## amorphous HfO2 with 6.7 OH per nm², reaction HfCl4 → HfCl3* + Cl* at a full inhibitor layer of pinacolborane (bound by HBpin + H* → BC6H12O2* + H2; 3.3 per nm²), less one molecule per cell,, 1.19 nm² cell
HSE06-D3(BJ)//r2SCAN+rVV10 results
remark: not checked against measurements; one patch of a glass that a learned potential made; the top may be a constrained point on the way into the layer
transition-state energy (relative to the separated reactants): -0.69 eV
shift of the transition-state energy by the inhibitor (inhibited less uninhibited surface, each at its best site): 1.67 eV